Calculated properties

r²SCAN+rVV10 predicts that rhombohedral BaRb4Sb2 [R-3m] has a mass density of 3.87 g cm⁻³, an energy above the convex hull of competing phases of 105 meV atom⁻¹ and a cohesive energy of 2.22 eV per atom.